First-principles data

t-ZrO2 (112) slab in vacuum (P42/nmc, 8 cation layers), indexed on a 3.6 × 3.6 × 5.2 Å cell, with 1 × (O replaced by NH) on each face per 37 Å² cell by r²SCAN on r²SCAN+rVV10 geometries (remark: not checked against measurements) => energy of the uncleaved crystal above the bulk monoclinic phase (space group P21/c) 79.8 meV per cation
t-Hf0.5Zr0.5O2 (110) slab in vacuum (P42/nmc, 8 cation layers), indexed on a 3.6 × 3.6 × 5.2 Å cell, Hf and Zr in alternate planes, bare by one-shot HSE06 on r²SCAN+rVV10 orbitals and geometries (remark: not checked against measurements) => energy of the uncleaved crystal above the bulk monoclinic phase (space group P21/c) 125.9 meV per cation
a free-standing (101) film of 7 cation layers cut from polar orthorhombic (Pca21) HfO2, polar axis c, bare by r²SCAN on r²SCAN+rVV10 geometries (remark: not checked against measurements) => energy of the uncleaved crystal above the bulk monoclinic phase (space group P21/c) 61.7 meV per cation